Calculated properties

The reaction Hf* + N2H4(g) → Hf(N2H4)* at a top Hf atom (originally bonded to 4 O and 3 Cl) on surface-chlorinated monoclinic HfO2(-111) (Cl coverage: 9.2 atoms/nm²) (periodic surface cell, 1.31 nm² in area) was studied in rev-vdW-DF2//r2SCAN+rVV10 (remark: not checked against measurements; includes the strain of a crowded layer; may include a rearrangement of the surface), where its reaction energy ΔE for taking up the ligand equals -2.19 eV.
Within ωB97M-V//r2SCAN+rVV10, the reaction Sc(HCOO)2* + F* + HCOOH(g) → Sc(HCOO)3* + HF(g) at a top Sc atom (originally bonded to 5 F) on ScF3(100), fivefold site (periodic surface cell, 1.62 nm² in area) (remark: not checked against measurements; a state may be metastable) is found to have a reaction energy ΔE for taking up the ligand of 0.09 eV.
Within RPBE//r2SCAN+rVV10, the reaction La(CH3)2* + F* + CH4(g) → La(CH3)3* + HF(g) at a top La atom (originally bonded to 9 F) on LaF3 (0001) (periodic surface cell, 1.33 nm² in area) (remark: not checked against measurements) is found to have a reaction energy ΔE for taking up the ligand of 3.52 eV.
Within rev-vdW-DF2//r2SCAN+rVV10, the reaction In(CH3)2* + F* + Al(CH3)3(g) → In(CH3)3* + AlF(CH3)2(g) at a top In atom (originally bonded to 3 O and 3 F) on fluorinated (111)-oriented slab of bixbyite In2O3 with 3.4 × 10¹⁴ fluorine atoms per cm² (periodic surface cell, 1.78 nm² in area) (remark: not checked against measurements; a state may be metastable) is found to have a reaction energy ΔE for taking up the ligand of 0.00 eV.
The reaction Al(hfac)2* + Hhfac(g) → Al(hfac)3* + H* (on O) at a top Al atom (originally bonded to 3 O) on bare α-Al2O3(0001) (1.37 nm² cell) was studied in ωB97M-V//r2SCAN+rVV10 (remark: not checked against measurements; a state may be metastable; crowded by its periodic images), where its reaction energy ΔE for taking up the ligand equals -2.61 eV.
Within HSE06-D3(BJ)//r2SCAN+rVV10, the reaction Hf* + TMEDA(g) → Hf(TMEDA)* (TMEDA = tetramethylethylenediamine) at the added Hf atom (originally bonded to 6 F) on HfF4(100) with one added HfF4 unit (periodic surface cell, 1.52 nm² in area) (remark: not checked against measurements) is found to have a reaction energy ΔE for taking up the ligand of -2.72 eV.
Within rev-vdW-DF2//r2SCAN+rVV10, the reaction Sr* + F* + Sn(acac)2(g) → Sr(acac)* + SnF(acac)(g) at a top Sr atom (originally bonded to 7 F) on SrF2 (111) (periodic surface cell, 1.29 nm² in area) (remark: not checked against measurements) is found to have a reaction energy ΔE for taking up the ligand of 0.27 eV.
The reaction In(C2H5)2* + F* + C2H6(g) → In(C2H5)3* + HF(g) at a top In atom (originally bonded to 6 F) on InF3(01-12) (1.17 nm² cell) was studied in HSE06-D3(BJ)//r2SCAN+rVV10 (remark: not checked against measurements; a ligand is more a radical than an anion; a state may be metastable; electrons also move or pair; its electronic state is in doubt), where its reaction energy ΔE for taking up the ligand equals 3.51 eV.